Calculated properties

Calculations on As₄Te₃ (space group R3̄m, #166) with SevenNet-l3i5 (machine-learned potential) yield a shear modulus (Hill average) of 10.33 GPa, a Young's modulus (Hill average) of 27.00 GPa, an elastic constant C11 of 61.22 GPa, an elastic constant C12 of 29.01 GPa, an elastic constant C13 of 18.56 GPa and an elastic constant C33 of 16.53 GPa.
With DFT-PBEsol, we obtain for ordered Sc₀.₅Ga₀.₅N (space group P3m1, #156) (at 6 GPa) a lattice constant a of 3.329 Å, a lattice constant c of 5.139 Å, a density of 4.804 g/cm³, a mean distance to the nearest neighbour of 1.962 Å, a shortest distance from Ga to its first shell of neighbours of 1.925 Å and a longest distance from Ga to its first shell of neighbours of 1.989 Å.
Calculations on Al₂AsB₂P₃ (space group P3m1, #156) with DFT-PBEsol yield a volume of 16.2 Å³ per atom.
Calculations on Br₂Cl₄Pb₃ (space group P3̄m1, #164) with DFT-r2SCAN yield a formation energy of -1.30 eV per atom.